## HfGeO4 (I-4m2), at 6 GPa
DFT-PBEsol results
density: 7.253 g/cc
average nearest-neighbor distance ⟨d_NN⟩: 1.915 Å